First-principles data

crystal, method, remark, result
Ge₀.₇₈₁₂₅Si₀.₂₁₈₇₅/Si₀.₃₇₅Ge₀.₅₉₃₇₅Sn₀.₀₃₁₂₅ grown on Si₀.₅Ge₀.₅(001), HSE06 with spin–orbit coupling, -, CBO (Si0.375Ge0.59375Sn0.03125 − Ge0.78125Si0.21875) -0.084 eV; VBO (Ge0.78125Si0.21875 − Si0.375Ge0.59375Sn0.03125) 0.083 eV; calculated band gap of Ge0.78125Si0.21875 0.832 eV; calculated band gap of Si₀.₃₇₅Ge₀.₅₉₃₇₅Sn₀.₀₃₁₂₅ 0.831 eV
Ga₀.₁₈₇₅In₀.₈₁₂₅As/InAs grown on InAs(001), HSE06 with spin–orbit coupling, -, CBO (InAs − Ga0.1875In0.8125As) -0.018 eV; VBO (Ga0.1875In0.8125As − InAs) 0.056 eV; calculated band gap of Ga0.1875In0.8125As 0.262 eV; calculated band gap of InAs 0.300 eV
Al₀.₅₆₂₅In₀.₄₃₇₅As/Ga₀.₀₆₂₅In₀.₉₃₇₅P grown on InP(001), HSE06 with spin–orbit coupling, -, CBO (Ga0.0625In0.9375P − Al0.5625In0.4375As) -0.310 eV; VBO (Al0.5625In0.4375As − Ga0.0625In0.9375P) 0.147 eV; calculated band gap of Al0.5625In0.4375As 1.528 eV; calculated band gap of Ga0.0625In0.9375P 1.365 eV
In₀.₂₅Ga₀.₇₅As₀.₀₆₂₅Sb₀.₉₃₇₅/GaSb grown on AlSb(001), HSE06 with spin–orbit coupling, -, CBO (GaSb − In₀.₂₅Ga₀.₇₅As₀.₀₆₂₅Sb₀.₉₃₇₅) 0.165 eV; VBO (In₀.₂₅Ga₀.₇₅As₀.₀₆₂₅Sb₀.₉₃₇₅ − GaSb) -0.016 eV; calculated band gap of In₀.₂₅Ga₀.₇₅As₀.₀₆₂₅Sb₀.₉₃₇₅ 0.317 eV; calculated band gap of GaSb 0.466 eV
CdSe₀.₅S₀.₅/InAs grown on CdS₀.₆₂₅Te₀.₃₇₅(110), HSE06 with spin–orbit coupling, this method failed a lab check: barrier for electrons, CBO (InAs − CdSe0.5S0.5) -0.294 eV
Ga₀.₇₅Al₀.₂₅N/Ga₀.₈₁₂₅In₀.₁₈₇₅N grown on GaN(0001), HSE06 with spin–orbit coupling, -, CBO (Ga0.8125In0.1875N − Ga0.75Al0.25N) -0.814 eV; calculated band gap of Ga0.75Al0.25N 3.683 eV; calculated band gap of Ga0.8125In0.1875N 2.385 eV
Zn0.0625Cd0.9375S0.125Te0.875/CdTe on CdTe(001), HSE06 with spin–orbit coupling, -, CBO (CdTe − Zn₀.₀₆₂₅Cd₀.₉₃₇₅S₀.₁₂₅Te₀.₈₇₅) 0.166 eV; VBO (Zn₀.₀₆₂₅Cd₀.₉₃₇₅S₀.₁₂₅Te₀.₈₇₅ − CdTe) -0.002 eV; calculated band gap of Zn₀.₀₆₂₅Cd₀.₉₃₇₅S₀.₁₂₅Te₀.₈₇₅ 1.103 eV; calculated band gap of CdTe 1.266 eV
In0.125Al0.6875Ga0.1875N/Al0.8125Ga0.1875N on GaN(0001), HSE06 with spin–orbit coupling, -, CBO (Al₀.₈₁₂₅Ga₀.₁₈₇₅N − In₀.₁₂₅Al₀.₆₈₇₅Ga₀.₁₈₇₅N) 0.693 eV; calculated band gap of Al₀.₈₁₂₅Ga₀.₁₈₇₅N 4.669 eV
Sn₀.₀₉₃₇₅Si₀.₉₀₆₂₅/Ge₀.₃₇₅Si₀.₆₂₅ grown on Si₀.₉₆₈₇₅Ge₀.₀₃₁₂₅(001), HSE06 with spin–orbit coupling, -, CBO (Ge0.375Si0.625 − Sn0.09375Si0.90625) 0.158 eV; VBO (Sn0.09375Si0.90625 − Ge0.375Si0.625) 0.006 eV; calculated band gap of Sn0.09375Si0.90625 0.709 eV; calculated band gap of Ge0.375Si0.625 0.872 eV
Ag₀.₅Na₀.₅NbO₃/PbTiO₃ grown on SrTiO₃(001), a dielectric-dependent hybrid with spin–orbit coupling, this method failed a lab check: barrier for electrons, CBO (PbTiO3 − Ag0.5Na0.5NbO3) 0.326 eV
AlAs/In0.375Al0.625As0.25P0.75 on GaAs(001), HSE06 with spin–orbit coupling, -, CBO (In₀.₃₇₅Al₀.₆₂₅As₀.₂₅P₀.₇₅ − AlAs) 0.020 eV; VBO (AlAs − In₀.₃₇₅Al₀.₆₂₅As₀.₂₅P₀.₇₅) 0.088 eV; calculated band gap of AlAs 1.971 eV; calculated band gap of In₀.₃₇₅Al₀.₆₂₅As₀.₂₅P₀.₇₅ 2.080 eV
β-Al0.25In0.25Ga1.5O3/β-Ga1.5Al0.5O3 grown on β-Ga1.5Al0.5O3(010), a dielectric-dependent hybrid with spin–orbit coupling, -, CBO (β-Ga1.5Al0.5O3 − β-Al0.25In0.25Ga1.5O3) 0.522 eV; calculated band gap of β-Al₀.₂₅In₀.₂₅Ga₁.₅O₃ 5.059 eV; calculated band gap of β-Ga1.5Al0.5O3 5.583 eV
InAs/In₀.₉₃₇₅Al₀.₀₆₂₅As₀.₄₃₇₅P₀.₅₆₂₅ grown on InAs(001), HSE06 with spin–orbit coupling, -, CBO (In₀.₉₃₇₅Al₀.₀₆₂₅As₀.₄₃₇₅P₀.₅₆₂₅ − InAs) 0.334 eV; VBO (InAs − In₀.₉₃₇₅Al₀.₀₆₂₅As₀.₄₃₇₅P₀.₅₆₂₅) 0.148 eV; calculated band gap of InAs 0.300 eV; calculated band gap of In₀.₉₃₇₅Al₀.₀₆₂₅As₀.₄₃₇₅P₀.₅₆₂₅ 0.781 eV
Y0.5La0.5ScO3/CaHfO3 grown on Y0.5La0.5ScO3(001), a dielectric-dependent hybrid with spin–orbit coupling, this method failed a lab check: barrier for electrons, CBO (CaHfO3 − Y0.5La0.5ScO3) -0.028 eV
LaSc₀.₂₅Ga₀.₇₅O₃/Sr₀.₅Ba₀.₅TiO₃ grown on SrTiO₃(001), a dielectric-dependent hybrid with spin–orbit coupling, this method failed a lab check: barrier for electrons, CBO (Sr0.5Ba0.5TiO3 − LaSc0.25Ga0.75O3) -2.923 eV
GaN/In₀.₀₆₂₅Al₀.₄₃₇₅Ga₀.₅N grown on GaN(0001), HSE06 with spin–orbit coupling, -, CBO (In₀.₀₆₂₅Al₀.₄₃₇₅Ga₀.₅N − GaN) 0.317 eV; calculated band gap of GaN 3.223 eV; calculated band gap of In₀.₀₆₂₅Al₀.₄₃₇₅Ga₀.₅N 3.827 eV